Crystal; Symmetry; Functional; Result
CaN₂ (calcium nitride); I4/mmm; r2SCAN meta-GGA; V/N 12.9 Å³ per atom
KAsO₂; Pbcm; r2SCAN+rVV10; formation enthalpy -1.71 eV atom⁻¹
hexagonal close-packed Tc; -; r2SCAN+rVV10; net magnetic moment μ 0.00 μB/atom
LaRu₂Ga₂H (lanthanum ruthenium gallium hydride); P4/mmm; r2SCAN meta-GGA; net magnetic moment μ 0.00 μB/atom